crystal & symmetry & functional & Nb atomic magnetic moment μ(Nb) [μ_B] & Mn atomic magnetic moment μ(Mn) [μ_B] \\
\hline
NbMn$_{2}$Al$_{5}$ & No. 139 & DFT-r2SCAN & -0.16 & 2.67 \\